1. Co₇Ti₄Ge₆ (space group Im3̄m, #229), neutral interstitial H atom, 34-atom supercell: GGA-PBEsol (remark: doubtful: the average over energy may be far from the value at the Fermi level itself, and can even change the other way) electronic DOS in a window of about ±0.4 eV centered on the Fermi energy 0.792 states/eV per atom
2. TiHf₃Se₈, atomically thin sheet: GGA-PBEsol electron affinity (EA) 5.26 eV
3. InGa4P5 (space group R3m), (11-20) surface, 7.8 Å film: r²SCAN calculated energy band gap 1.55 eV
4. Sn₃Cu₄AgNi₄ (space group Cm, #8), Ga atom occupying a Sn lattice site (next to 2 Ag, 6 Cu and 4 Ni), 1/9 substitution: optPBE-vdW substitution energy E_sub -0.46 eV
5. CaZnSi (space group P63/mmc), Sn substituting for Si, 12.5% Sn: HSE electronic DOS in a window of about ±0.4 eV centered on the Fermi energy 0.181 states/eV per atom
6. WRuO₅ (space group Pmma, #51), (110) surface plane, 4.0 Å thick: r²SCAN WF 5.41 eV
7. AlPd₂Y₂ (space group P4/mbm, #127), neutral interstitial H atom, 30-atom supercell: TASK electronic DOS in a window of about ±0.4 eV centered on the Fermi energy 0.506 states/eV per atom
8. AlCrIn₂O₆ (space group R3, #146): LDA bulk modulus B 200 GPa
9. Ni₃PtCo₃Mn (space group Pmm2, #25), Cu atom occupying a Co lattice site (next to 4 Co, 2 Mn, 4 Ni and 2 Pt), 1/12 substitution: GGA-PBEsol a 3.518 Å, lattice constant b 3.569 Å, unit-cell parameter c 7.185 Å, average nearest-neighbor distance at the 12-coordinate dopant site 2.534 Å, atomic volume change ΔΩ/Ω0 0.293 %
10. W₂VNb (space group F4̄3m, #216), neutral antisite Nb on the W sublattice (next to 4 V and 4 W), 32-atom cell, μi = μi(pure element): LAK (remark: doubtful: it includes the strain energy of another functional's geometry) ΔEf 0.54 eV
11. IrKSe₂ (space group R3̄m, #166), (112̄0) surface plane, 7.7 Å thick: GGA-PBEsol electron affinity (EA) 3.33 eV
12. Os₂PuSi₂ (space group I4/mmm, #139), (100) surface plane, 4.1 Å thick: GGA-PBEsol WF 4.44 eV
13. Hf₂CSb (space group P6₃/mmc, #194), (112̄0) surface plane, 5.1 Å thick: r²SCAN electronic DOS in a window of about ±0.2 eV centered on the Fermi energy 0.447 states/eV per atom
14. Pd₂PtCo₃ (space group C2/m, #12), (100) surface plane, 21.9 Å thick: HSE12s electronic DOS in a window of about ±0.2 eV centered on the Fermi energy 0.295 states/eV per atom, degree of spin polarisation around EF -13.25 %, largest single-site spin moment (m_max) 2.599 μ_B
15. Al₅In₂As₆Sb (space group Cm, #8), neutral vacancy on the As sublattice (site 1 of 6), 42-atom supercell: GGA-PBEsol (remark: doubtful) net spin magnetic moment per cell 0.982 μ_B
16. Ir₂ErSi₂ (space group I4/mmm, #139), Rh atom occupying an Ir lattice site, 25% Rh doping: r²SCAN electronic DOS in a window of about ±0.4 eV centered on the Fermi energy 0.661 states/eV per atom, degree of spin polarisation around EF -51.81 %, net spin magnetic moment per cell 5.659 μ_B, largest single-site spin moment (m_max) 2.849 μ_B
17. PtCo₄Ir (space group P3̄m1, #164): r²SCAN formation enthalpy 0.02 eV atom⁻¹
18. Ta4NbV3C4 (space group P3m1), neutral C interstitial, 48-atom cell, from the pure elements: LDA (remark: doubtful: it includes the strain energy of another functional's geometry) ΔEf -1.06 eV
19. Ni₃Co₃FeMn (space group C2/m, #12): GGA-PBEsol a 6.959 Å, lattice constant b 6.931 Å, unit-cell parameter c 4.939 Å, ρ 9.095 g/cm^3, mean nearest-neighbor separation 2.456 Å, conventional unit cell angle β 134.7 deg
20. GaIn₄P₂As₃ (space group C2, #5), (100) surface plane, 9.3 Å thick: r²SCAN electron affinity (EA) 3.58 eV
21. Rh₉La₃B₂Ge (space group P3̄m1, #164), neutral B self-interstitial, 30-atom supercell: r²SCAN largest displacement of a host atom 0.495 Å
22. Cu₃Ni₃Co (space group Cm, #8): r2SCAN-L magnetic moment per atom 0.48 Bohr magnetons per atom
23. CrPt5 (space group Cmmm), (010) surface, 5.8 Å film: PET-OMat-S (machine-learned potential) surface energy per unit area 1.74 J m-2
24. NiSrSi (space group P4/nmm, #129), neutral Ni self-interstitial, 24-atom supercell: AM05 electronic DOS in a window of about ±0.4 eV centered on the Fermi energy 0.638 states/eV per atom
25. AlZn₃Ca (space group I4mm, #107): PET-MAD-S 1.6 (machine-learned potential) lowest Γ-point phonon frequency excluding acoustic modes (imaginary reported as negative) 61.07 cm-1
26. RuRhCoAl3 (space group P4mm): HSE electronic DOS in a window of about ±0.4 eV centered on the Fermi energy 0.207 states/eV per atom
27. RbTl3La2In2O8 (space group C2/m): HSE formation enthalpy -1.77 eV atom⁻¹
28. NiPdCo₃Fe₅ (space group P4mm, #99), (110) surface plane, 5.7 Å thick: r²SCAN surface energy per unit area 2.19 J m-2
29. PdGa3Sn (space group P21/m), (010) surface, 3.9 Å film: HSEsol calculated energy band gap 0.00 eV
30. fluorite-type NiSi₂: sX-LDA electronic DOS in a window of about ±0.4 eV centered on the Fermi energy 0.307 states/eV per atom
31. Au₆Zr₂Sc (space group C2/m, #12), (100) surface plane, 4.3 Å thick: r²SCAN surface energy per unit area 1.72 J m-2
32. CdCu₂SiS₄ (space group Pmn2₁, #31), Zr atom occupying a Cu lattice site, 25% Zr doping: vdW-DF-cx (remark: doubtful) net spin magnetic moment per cell 0.332 μ_B, largest single-site spin moment (m_max) 0.183 μ_B